First-principles data

Pt₂YGe (Pnma) was studied in r2SCAN, where its ρ equals 12.56 g/cm^3, its E_compound − E_competing phases equals -18 meV per atom, its energy of cohesion equals 5.93 eV/atom and its density of states at the Fermi energy equals 0.32 per eV per atom.